{"compound": "hydroxylated monoclinic ZrO2(-111), with 4.5 bridging OH per nm²", "system": "reaction O-H* + RuCpEt(CO)2 → O-Ru(C5H5)(CO)2* + C2H6 (RuCpEt(CO)2 = dicarbonyl(cyclopentadienyl)(ethyl)ruthenium), 1.33 nm² cell", "method": "rev-vdW-DF2//r2SCAN+rVV10", "remark": "not checked against measurements", "energy of the adsorbed products relative to the separated reactants [eV]": -0.88, "ΔE_rxn (separated reactants → separated products) [eV]": -0.64, "desorption energy of the gaseous by-product [eV]": 0.25}
{"compound": "SnO2 (P42/mnm) with S on 2.08% of the O sites (1.1×10²¹ cm⁻³)", "system": "periodic array of neutral dopants, at the undoped r2SCAN lattice, site symmetry m, no spin-orbit coupling", "method": "DFT-r2SCAN", "remark": "not checked against measurements; another form is close in energy, and other methods may prefer it", "free-carrier-to-dopant ratio n_free/N_dop (carriers in host bands)": 0.00}
{"compound": "surface reaction MoI2(ads) + H(ads) → MoI(ads) + HI(ads) on Mo(110)", "method": "optB88-vdW//rev-vdW-DF2", "remark": "the same calculation in rev-vdW-DF2 missed its lab check; a bond is so stretched that an adsorbate may be little more than its pieces; no saddle, and the path may rise further; the top lies below the separated reactants or products", "barrier along the proposed path, relative to the separately adsorbed reactants [eV]": 1.78}
{"compound": "Os2Al3-type Os2Al3(110) with a flat, clean surface", "system": "p(1×1) cell", "method": "PBEsol + Boltzmann transport", "remark": "the same calculation in r2SCAN missed its lab check on pure metals", "diffusivity of surface scattering, 1 - p (0 if perfectly specular)": 0.355, "current-direction-averaged slope of film resistivity versus inverse thickness per surface, thick-film limit [μΩ cm nm]": 19.60, "surface-scattering contribution to the resistivity–thickness product per surface, thick-film limit, current along [1-10] [μΩ cm nm]": 13.72, "surface-scattering contribution to the resistivity–thickness product per surface, thick-film limit, current along [001] [μΩ cm nm]": 25.46, "surface diffuseness 1 − p of the unrelaxed structure (0 = fully specular)": 0.316, "(ρ_film − ρ_0)·t/2 for a thick film with two identical, totally diffuse surfaces [μΩ cm nm]": 55.19}
{"compound": "AlCl3/anatase-TiO2(001), clean surface", "system": "molecular adsorption, coverage 0.78 nm⁻²", "method": "r2SCAN+rVV10", "remark": "partly dissociated, with a bond stretched by over 18%; the real surface's reconstruction is left out; a bond of the surface opens", "shortest bond length between an Cl atom of the adsorbate and an Ti atom of the surface [Å]": 2.34, "shortest bond length between an Al atom of the adsorbate and an O atom of the surface [Å]": 1.78, "largest adsorption-induced change in Al-Cl bond length [Å]": 0.437}
{"compound": "decomposition of surface-bound CH3O to surface-bound CH3 and oxygen adatom on Cu(111)", "method": "RPBE//rev-vdW-DF2", "forward barrier E_a,fwd, referenced to the adsorbed reactant [eV]": 1.84}
{"compound": "amorphous 1:3:6 indium-gallium-zinc oxide", "system": "Zn atom (bonded to 4 O at 1.92 to 2.11 Å), melt-quench model no. 1, without defects", "method": "LAK on r2SCAN geometries", "remark": "such values missed their lab check; a learned potential made the glass", "QCC C_Q for Zn-67 [MHz]": 22.6}
{"compound": "Cu-site Mg in amorphous Cu50Ta50", "system": "sample mean, one value per site", "method": "RPBE on r2SCAN geometries", "remark": "the same calculation in r2SCAN missed its lab check; a learned potential made the glass; only 1 site gave a value; sites were chosen for an easy hop of the host's atom", "Q − Q_self for the vacancy hop, with Cu as the self-diffusing atom (barrier difference less binding) [eV]": -0.34}
{"compound": "the gas-phase dissociative ionization e⁻ + SiMe(vinyl) → SiMe + C2H3⁺ + 2 e⁻", "method": "ωB97M-V//ωB97X-D3(BJ)", "remark": "not checked against measurements", "E_th (thermochemical, 0 K) [eV]": 12.15}
{"compound": "bare (0001) face of ruthenium", "system": "(2,4-dimethylpentadienyl)(ethylcyclopentadienyl)ruthenium adsorbed on a full inhibitor layer of 3-hexyne (bound by hexyne → C6H9* + ½ H2; 3.2 per nm²), 1.57 nm² periodic slab model", "method": "transition-state theory on r2SCAN+rVV10", "remark": "not checked against measurements; with estimated vibrations", "log10 of the first-order rate constant for molecular desorption in s⁻¹ at 150 °C": 11.7}
{"compound": "ClF3 adsorbed on α-quartz SiO2(0001) with 9.7 geminal silanols per nm²", "system": "coverage 0.70 per nm², intact", "method": "r2SCAN+rVV10", "adsorbate charge state from Bader charge analysis (net charge, electron gain negative) [e]": -0.11, "ΔE_vac on adsorption [eV]": 0.19}
{"compound": "Lu2Ni3Si5", "space_group": "Ibam", "system": "r2SCAN structure, axes c < a < b", "method": "PBEsol + Boltzmann transport with a constant mean free path", "remark": "the same calculation in r2SCAN missed its lab check", "apparent carrier concentration from the magnitude of the mean Hall coefficient at 295 K [×10²² cm⁻³]": 0.815, "Hall mobility at 295 K divided by the mean free path in nm [cm² V⁻¹ s⁻¹]": 3.25}